compound	space group	system	functional	remark	result
YPdAl	P31m	neutral Pd vacancy (next to 3 Al and 6 Y), 27-atom cell	PBEsol	-	density of states within about 0.4 eV of the Fermi level 0.687 states/eV per atom
Ti3W3C5	Cm	neutral Ti vacancy (site 1 of 2), 33-atom cell	r2SCAN+SOC	-	density of states within about 0.4 eV of the Fermi level 0.314 states/eV per atom
Pt2S2SeTe	Pm	Sb substituting for Te, 1 in 8	PBE	doubtful: the average over energy may be far from the value at the Fermi level itself, and can even change the other way	density of states within about 0.4 eV of the Fermi level 0.229 states/eV per atom
ordered W0.2Mo0.8	C2/m	-	r2SCAN	-	density of states within about 0.4 eV of the Fermi level 0.563 states/eV per atom
TiNbSi4	F222	Hf substituting for Ti, 1 in 6	PBE	-	density of states within about 0.4 eV of the Fermi level 0.266 states/eV per atom
hafnium titanium nitride Hf2TiN3	I4/mmm	neutral N vacancy (next to 5 Hf and 1 Ti), 30-atom supercell	PBEsol	-	density of states within about 0.4 eV of the Fermi level 0.372 states/eV per atom
ZrTi7N4	Amm2	neutral Ti vacancy (site 3 of 4), 24-atom cell	r2SCAN	-	density of states within about 0.4 eV of the Fermi level 0.572 states/eV per atom
Si2CGe	R3m	-	LDA	-	density of states within about 0.4 eV of the Fermi level 0.196 states/eV per atom
IrTeSe	Cm	-	LDA	-	density of states within about 0.4 eV of the Fermi level 0.275 states/eV per atom
GeSi8C3	P3m1	-	PBEsol	-	density of states within about 0.4 eV of the Fermi level 0.217 states/eV per atom
titanium niobium germanide TiNbGe4	F222	Ta atom occupying a Nb lattice site, 16.7% Ta doping	r2SCAN	-	density of states within about 0.4 eV of the Fermi level 0.330 states/eV per atom
Ru2CoNiSi8	C2/m	-	AM05	-	density of states within about 0.4 eV of the Fermi level 0.231 states/eV per atom
MgGa3	P63/mmc	-	AM05	doubtful	density of states within about 0.4 eV of the Fermi level 0.399 states/eV per atom
InGaAsSb	P3m1	S substituting for As, 1 in 9	LDA	-	density of states within about 0.4 eV of the Fermi level 0.182 states/eV per atom
titanium vanadium oxide TiV3O8	Cm	neutral vanadium vacancy (11-fold site), 36-atom supercell	r2SCAN	-	density of states within about 0.4 eV of the Fermi level 0.198 states/eV per atom; spin polarisation near the Fermi level 87.58 %; net spin moment of the cell 4 μB; largest spin moment on one atom 0.998 μB
ScGeSbTe4	R3m	Mg substituting for Sb, 1 in 4	PBE	-	density of states within about 0.4 eV of the Fermi level 0.131 states/eV per atom